| Formula | Space group | Method | Result |
|---|---|---|---|
| (11-20) hexagonal Th-Fe-Co compound ThFeCo4 surface | P-6m2 | r2SCAN meta-GGA | E_vac − EF 3.92 eV |
| (001) orthorhombic Sc2MnSe2S2 surface | Imma | r2SCAN meta-GGA | surface formation energy 0.58 J/m^2 |